ScZrN [P-6m2] (+1.5% biaxial strain in the (11-20) plane) was studied in DFT (r2SCAN), where its out-of-plane strain ε⊥ for the (11-20) orientation equals -0.601 %. trigonal CoCuIn3 [P3m1, no. 156] ((11-20)-plane biaxial strain: +3%) was studied in DFT (r2SCAN), where its out-of-plane strain ε⊥ for the (11-20) orientation equals -2.520 %. Within DFT (r2SCAN), 2H-zinc monoselenide ((11-20)-plane biaxial strain: +2%) is found to have an out-of-plane strain ε⊥ for the (11-20) orientation of -1.417 %. Within DFT (r2SCAN), trigonal GaIn2SeTe2 [P-3m1, no. 164] ((11-20)-plane biaxial strain: -1.5%) is found to have an out-of-plane strain ε⊥ for the (11-20) orientation of 1.526 %. Within DFT (r2SCAN), trigonal C5Si2Ta2Ti [P3m1, no. 156] ((11-20)-plane biaxial strain: -3%) is found to have an out-of-plane strain ε⊥ for the (11-20) orientation of 2.763 %. rhombohedral Al3NiPt2 [R3m, no. 160] ((11-20)-plane biaxial strain: -0.5%) was studied in DFT (r2SCAN), where its out-of-plane strain ε⊥ for the (11-20) orientation equals 0.715 %. rhombohedral Sc2S3 (discandium trisulfide) [R-3c, no. 167] ((11-20)-plane biaxial strain: +1.6%) was studied in DFT (r2SCAN), where its out-of-plane strain ε⊥ for the (11-20) orientation equals -1.526 %. trigonal Cd3MgSe6Zn2 [P3m1, no. 156] ((11-20)-plane biaxial strain: +1.6%) was studied in hybrid DFT (HSE06), where its out-of-plane strain ε⊥ for the (11-20) orientation equals -1.485 %. hexagonal AgF2K [P63/mmc, no. 194] ((11-20)-plane biaxial strain: -1.5%) was studied in DFT (r2SCAN), where its out-of-plane strain ε⊥ for the (11-20) orientation equals 2.010 %. Within DFT (r2SCAN), hexagonal close-packed lutecium ((11-20)-plane biaxial strain: +2%) is found to have an out-of-plane strain ε⊥ for the (11-20) orientation of -1.062 %. Within DFT (r2SCAN), Zr2TaSiC4 [P3m1] (+1.5% biaxial strain in the (11-20) plane) is found to have an out-of-plane strain ε⊥ for the (11-20) orientation of -1.188 %. rhombohedral CdSe4TeZn4 [R3m, no. 160] ((11-20)-plane biaxial strain: +1.6%) was studied in DFT (r2SCAN), where its out-of-plane strain ε⊥ for the (11-20) orientation equals -1.170 %.